1. amorphous SiO2 surface carrying 4.1 × 10¹⁴ OH/cm², band of the O-H stretch of weakly hydrogen-bonded OH bonded to Si (one mode per cell) at the reacting site after the step O-H* + SiH3(NiPr2) → O-SiH3* + HNiPr2, 1.5 nm² surface cell: PBEsol (remark: not checked against measurements; one small patch, and a learned potential made the glass; the product may have lower forms; rough, from few k-points) infrared band strength per cell, summed over the two in-plane axes 850 km/mol
2. (2×1)-reconstructed Si(100) surface with each dimer atom capped by a single H, band of the rock of CH3 bonded to N (mixed with the antisymmetric deformation of CH3 bonded to N; the highest in wavenumber of 3 such; one mode per cell) at the reacting site after the step Si-H* + Mo(NtBu)2(NMe2)2 → Si-Mo(NtBu)2(NMe2)* + HNMe2, 1.2 nm² surface cell: rev-vdW-DF2 (remark: not checked against measurements; the product may have lower forms) infrared band strength per cell for out-of-plane polarisation 5.1 km/mol